formula & system & method & remark & result \\
\hline
amorphous Ga-Zn-O with Ga:Zn = 2:1 & Zn atom (bonded to 4 O at 1.98 to 2.02 Å), non-defective cell, melt-quench realization 7 & LAK on r²SCAN geometries & such values missed their lab check; a learned potential made the glass & ⁶⁷Zn NQCC (C_Q) 11.6 MHz \\
amorphous In-Zn-O with In:Zn = 1:2 & Zn atom (bonded to 4 O; 3.30 Å from the defect) at an O vacancy holding one H (charge +1; as H on metal; the missing O was bonded to 3 In and 2 Zn; nearest metals Zn at 1.9 Å, In at 2.1 Å, In at 2.5 Å, In at 2.7 Å and Zn at 2.7 Å) & HSE06 on r²SCAN geometries & such values missed their lab check; a learned potential made the glass & ⁶⁷Zn NQCC (C_Q) -9.1 MHz \\
amorphous Ga-Zn oxide (Ga:Zn = 1:5) & Zn atom (with a share of the trapped electrons; neighbours O at 1.94, 2.05 and 2.06 Å; nearest metal Zn at 2.52 Å; 2.62 Å from the defect) at interstitial H (charge -1; as a hydroxyl; nearest metals Ga at 2.2 Å, Ga at 2.5 Å, Zn at 2.6 Å, Zn at 2.6 Å and Zn at 2.9 Å) & r²SCAN & such values missed their lab check; a learned potential made the glass; it may ionize in a larger cell; metals trap two of the electrons, and in HSE06 such forms are almost never as stable as charge +1 & ⁶⁷Zn NQCC (C_Q) -12.2 MHz; η$_Q$ 0.58 \\
amorphous Ga-Zn-O with Ga:Zn = 1:1 & Zn atom (bonded to 4 O; 3.83 Å from the defect) at interstitial H (charge +1; as a hydroxyl; nearest metals Ga at 2.4 Å, Zn at 2.6 Å, Ga at 2.7 Å, Zn at 2.9 Å and Ga at 3.1 Å) & r²SCAN & such values missed their lab check; a learned potential made the glass & ⁶⁷Zn NQCC (C_Q) 26.4 MHz; η$_Q$ 0.14 \\
amorphous phase of In-Ga-Zn-O with 1:3:6 cation stoichiometry & Zn atom (bonded to 4 O at 1.95 to 2.02 Å), non-defective cell, melt-quench realization 5 & r²SCAN with semicore states & such values missed their lab check; a learned potential made the glass & ⁶⁷Zn NQCC (C_Q) 20.3 MHz \\
amorphous Ga-Zn-O with Ga:Zn = 1:2 & Zn atom (with a share of the trapped electrons; neighbours O at 1.90, 2.10 and 2.15 Å; nearest metal Zn at 2.37 Å; 1.97 Å from the defect) at an O vacancy holding one H (charge -1; as H on metal; the missing O was bonded to 4 Zn; nearest metals Zn at 1.8 Å, Zn at 1.8 Å, Zn at 2.0 Å, Zn at 2.2 Å and Ga at 3.1 Å) & r²SCAN & such values missed their lab check; a learned potential made the glass; it may ionize in a larger cell; metals trap two of the electrons, and in HSE06 such forms are almost never as stable as charge +1 & ⁶⁷Zn NQCC (C_Q) -30.6 MHz; η$_Q$ 0.33 \\
amorphous In-Zn-O with In:Zn = 1:3 & Zn atom (bonded to 4 O; 2.59 Å from the defect) at interstitial H (charge -1; as H on metal; nearest metals Zn at 1.6 Å, Zn at 1.7 Å, Zn at 2.0 Å, Zn at 2.6 Å and Zn at 3.4 Å) & r²SCAN & such values missed their lab check; a learned potential made the glass; usually not the lowest form at this charge & ⁶⁷Zn NQCC (C_Q) -20.1 MHz; η$_Q$ 0.64 \\
amorphous In-Zn-O with In:Zn = 1:5 & Zn atom (bonded to 4 O; 3.60 Å from the defect) at interstitial H (charge -1; as H on metal; nearest metals Zn at 1.7 Å, Zn at 1.7 Å, Zn at 1.9 Å, Zn at 3.1 Å and Zn at 3.2 Å) & r²SCAN & such values missed their lab check; a learned potential made the glass; usually not the lowest form at this charge; the sign means little, as η is near 1 & ⁶⁷Zn NQCC (C_Q) -16.7 MHz; η$_Q$ 0.95 \\